We ran r2SCAN meta-GGA on LuCu2Si2 (space group I4/mmm) and found that its energy of formation is -0.57 eV per atom. When a complex of Zr substituting for Hf and Zr substituting for Hf in monoclinic HfO2 (space group P21/c) is calculated with PBE0, the transition level above valence band (0/-1) is 5.88 eV.